First-principles data

When Ge on C's site next to S on C's site in C [Fd-3m] (charge -1, spin 1/2, about Cs symmetry, nucleus: C with 4 C at 1.51 to 1.59 Å, 4.17 Å from the atom with the most spin, mean of 2 alike) is calculated with DD-PBE0 on HSE06 geometries, the isotropic ¹³C hyperfine coupling a is 23.3 MHz, the axial ¹³C hyperfine coupling b (A∥ = a + 2b) is -0.38 MHz and the net spin on the atom (in its Voronoi cell) is 0.014 electrons.

We ran HSE on the P–H complex (P_Si–H_i) in 3C-silicon carbide (3C polytype, charge +1, spin 1/2, about C3v symmetry, nucleus: C with 4 Si at 1.86 to 1.89 Å, 4.37 Å from the atom with the most spin, mean of 3 alike) (remark: this charge is never the stable one) and found that its isotropic ¹³C hyperfine coupling a is 22.6 MHz, its axial ¹³C hyperfine coupling b (A∥ = a + 2b) is 1.64 MHz, its net spin on the atom (in its Voronoi cell) is 0.018 electrons, its net s spin on the atom (in its PAW sphere) is 0.003 electrons and its net p spin on the atom (in its PAW sphere) is 0.009 electrons.